Computed values

r²SCAN predicts that zinc blende Al0.75Sc0.25N with Gd on 8.33% of the cation sites (stress-free, one quasi-random Al32Sc12Gd4N48 cell) (remark: not checked against measurements) has an energy relative to the wurtzite-type (B4) structure of 113.2 meV per formula unit.
PBEsol gives cubic zinc-blende AlN with Zr substituted on 12.5% of the cation sites and 4.17% of the cation sites left vacant for charge compensation (fully relaxed, single Al40Zr6N48 SQS) (remark: not checked against measurements) an energy relative to the wurtzite-type (B4) structure of 83.2 meV per formula unit.
r2SCAN+rVV10 gives layered hexagonal (held flat) GaN with Yb on 25% of the cation sites (stress-free, one quasi-random Ga36Yb12N48 cell) (remark: not checked against measurements) an energy relative to the wurtzite-type (B4) structure of 299.7 meV per formula unit.
r2SCAN+rVV10 predicts that layered hexagonal ZnO doped with 41.7 cat% Be, held flat (fully relaxed, single Zn28Be20O48 SQS) (remark: not checked against measurements) has an energy relative to the wurtzite-type (B4) structure of 222.6 meV per formula unit.
PBEsol predicts that rock-salt AlN co-doped with 12.5 at.% Zn and 4.17 at.% Mo (cation basis) (fully relaxed, single Al40Zn6Mo2N48 SQS) (remark: the same calculation in r2SCAN+rVV10 missed its lab check) has an energy relative to the wurtzite-type (B4) structure of 223.4 meV per formula unit.
LDA predicts that zb-AlN:B with B on 25% of cation sites (fully relaxed, single Al36B12N48 SQS) (remark: not checked against measurements) has an energy relative to the wurtzite-type (B4) structure of 64.4 meV per formula unit.
LDA predicts that Cr-doped rocksalt AlN with 16.7% of the cation sites substituted (fully relaxed, single Al40Cr8N48 SQS) (remark: the same calculation in r2SCAN+rVV10 missed its lab check; an electronic state is unsure) has an energy relative to the wurtzite-type (B4) structure of -27.8 meV per formula unit.
PBEsol gives Lu-doped rocksalt GaN with 33.3% of the cation sites substituted (fully relaxed, single Ga32Lu16N48 SQS) (remark: the same calculation in r2SCAN+rVV10 missed its lab check) an energy relative to the wurtzite-type (B4) structure of 388.5 meV per formula unit.
PBEsol predicts that zb-ZnO:Mg with Mg on 25% of cation sites (fully relaxed, single Zn36Mg12O48 SQS) (remark: not checked against measurements) has an energy relative to the wurtzite-type (B4) structure of 20.2 meV per formula unit.
r²SCAN gives layered hexagonal Ga0.75Sc0.25N doped with 4.17 cat% Lu, held flat (fully relaxed, single Ga34Sc12Lu2N48 SQS) (remark: not checked against measurements) an energy relative to the wurtzite-type (B4) structure of 251.1 meV per formula unit.
r²SCAN predicts that zb-AlN:Gd with Gd on 25% of cation sites (fully relaxed, single Al36Gd12N48 SQS) (remark: not checked against measurements) has an energy relative to the wurtzite-type (B4) structure of 108.6 meV per formula unit.
LDA gives B-doped rocksalt Al0.67Sc0.33N with 4.17% of the cation sites substituted (fully relaxed, single Al30Sc16B2N48 SQS) (remark: the same calculation in r2SCAN+rVV10 missed its lab check) an energy relative to the wurtzite-type (B4) structure of 23.5 meV per formula unit.